Calculated properties

Compound  Symmetry  Theory  Remark  Formation energy from the elements [eV/atom]  observed
Ba2YCu5S6  C2/m, #12  PBE  -  -1.1  -
RuAl3  R-3m  LAK  doubtful: it includes the strain energy of another functional's geometry  -0.3  -
HfZr3O8  C222, #21  r2SCAN  -  -3.7  -
BaSc2NbO6  R32  PBEsol  -  -2.9  -
PtAg3CuAl3  P4mm, #99  PBE  -  -0.2  -
Hf2Ru2AsP  P-6, #174  PBE  doubtful: it includes the strain energy of another functional's geometry  -0.8  -
InAlSb2  P3m1  PBEsol  -  -0.1  -
Cr3Ge  Cmmm, #65  MACE-MPA-0 (machine-learned potential)  -  0.2  -
Ta2W2Mo3  C2/m, #12  r2SCAN  -  -0.1  -
Pb2CrN2  I4/mmm, #139  LDA  doubtful: it includes the strain energy of another functional's geometry  0.6  -
germanium selenide  F-43m, #216  revTPSS  doubtful: it includes the strain energy of another functional's geometry  0.1  GeSe (Pnma): formation enthalpy -50.3 kJ/mol, or -0.261 eV/atom (298.15 K, fluorine combustion calorimetry)
GeSn2C2  Imm2, #44  SevenNet-l3i5 (machine-learned potential)  doubtful: it includes the strain energy of another functional's geometry  0.9  -